A neutral Va_Na center in NaHSe (sodium hydrogen selenide) (Ama2, #40) (24-atom cell) was studied in DSH, where its net spin magnetisation per cell equals 1 Bohr magnetons.
Within LDA, As4GaIn4N (I4/m, #87) (remark: doubtful: it includes the strain energy of another functional's geometry) is found to have an In4GaN5–In4GaAs5 mixing energy (I4/m endmembers as reference) of 97.44 meV/atom.
Within TASK, As3Mg4P5 (P1, #1) is found to have an average electron effective mass of 0.84 m0.
Ti2CoGa (P4/mmm) was studied in r²SCAN, where its length of lattice vector a equals 2.768 Å, its c-axis length equals 7.390 Å, its ρ equals 6.582 g/cc, its mean distance to the closest neighbouring atom equals 2.612 Å and its min. internuclear distance equals 2.560 Å.